Calculated properties

crystal  symmetry  theory  result
CuFeF₆  R3̄  r2SCANh  computed least direct gap 2.68 eV; density 4.04 g/cm³
Lu₃Fe₅O₁₂  Ia3̄d  r2SCAN+U  computed least direct gap 2.30 eV